The (Zr_La + F_O) complex in hexagonal lanthanum(III) oxide (space group #164) (charge +1, spin 1/2, on the O site with 6 La at a mean 2.73 Å, about C1 symmetry, nucleus: La with 7 O at 2.31 to 2.80 Å, 3.73 Å from the atom with the most spin) was studied in r2SCAN on HSE06 geometries (remark: hardly checked against measurements for such a metal; the isotropic part lacks core polarization), where its ¹³⁹La Fermi contact hyperfine coupling equals 45.9 MHz and its ¹³⁹La dipolar hyperfine term A_dip (A∥ = A_iso + 2A_dip) equals -0.87 MHz.